Calculated properties

Mg2Au4Sn in C2/m, monoclinic, neutral point defect V_Sn, supercell size: 42 atoms, reference: pure elements by r²SCAN (remark: doubtful) => formation energy 0.15 eV
BaHfAs2 in R-3m, rhombohedral, (11-20)-oriented surface, slab thickness = 4.0 Å by r2SCAN+SOC => ionization potential 3.99 eV